Simulation summary

## gaseous TeMe(NiPr2)⁺, doublet, cation of: (diisopropylamido)(methyl)tellurium
ωB97X-D3(BJ) results
remark: the ion is at best metastable
center-to-ligand Te-C separation: 2.100 angstrom
interatomic distance d(Te-N): 1.954 angstrom
C-Te-N bond angle: 100 deg